When one Br atom on a free-standing trigonal-prismatic (1H) MoS₂ monolayer with one missing S in each face at the closest possible spacing (at the landing position) is calculated with r2SCAN+rVV10, the largest counter-aligned local moment, magnitude within its PAW sphere is 0.15 Bohr magnetons and the magnitude of the largest atomic moment in its PAW sphere is 0.52 Bohr magnetons.